Q: What does LAK on r2SCAN geometries give for an In atom (bonded to 6 O; to 5 O without the defect; 3.51 Å from the defect) at interstitial H (charge -1; as a hydroxyl; nearest metals Zn at 2.2 Å, Zn at 2.3 Å, In at 2.5 Å, In at 2.6 Å and In at 2.7 Å) in a-InGaZnO₄ cooled at a rate of 270 × 10¹² K/s (remark: such values missed their lab check, which had only other elements; a learned potential made the glass; metals trap two of the electrons, and in HSE06 such forms are almost never as stable as charge +1; includes a lasting rearrangement of the glass)?
A: The ¹¹⁵In quadrupolar coupling constant C_Q is 159 MHz.